First-principles data

| Compound | Case | Functional | Remark | Wave number (harmonic) [cm^-1] |
|---|---|---|---|---|
| α-cristobalite SiO2(101) with 4.9 single silanols per nm² | band of the O-H stretch of weakly hydrogen-bonded OH bonded to Hf and Si (one mode per cell) at the reacting site after the step O-HfCl3* + tBuOH → O-HfCl2(OtBu)* + HCl (earlier: HfCl4 binds at O-H and loses Cl as HCl), 1.6 nm² cell | rev-vdW-DF2 | such values missed their lab check in r2SCAN+rVV10; the product may have lower forms | 3485 |
| bare Ru(0001) | gain peak (mostly the umbrella of CH3 bonded to N) in the infrared difference spectrum (after less before, reacting groups only, field normal to the surface, 20 cm-1 line width) of the step NMe2* → NMe* + CH3* (earlier: NMe2 is adsorbed alone), 1.0 nm² cell | r2SCAN+rVV10 | such values missed their lab check in r2SCAN+rVV10; the product may have lower forms | 1403 |
| bare β-Si3N4(0001) | gain peak (mostly the antisymmetric C-H stretch of CH3 bonded to Si) in the infrared difference spectrum (after less before, reacting groups only, field normal to the surface, 20 cm-1 line width) of the step SiMe3(NMe2) → SiMe3* + NMe2*, 1.5 nm² cell | r2SCAN+rVV10 | such values missed their lab check in r2SCAN+rVV10; the product may have lower forms | 3187 |
| silicon (001) (clean, 2x1 reconstruction) | band of the symmetric Si-Cl stretch of Cl bonded to Si (mixed with the Ge-Si stretch of Si bonded to three Cl and Ge; the higher in wavenumber of 2 such; one mode per cell) at the reacting site after the step SiHCl3(g) → SiCl3* + H* (at the two atoms of one dimer (bare Si and bare Ge)), cell covering 2.4 square nanometres | PBEsol | the product may have lower forms | 499 |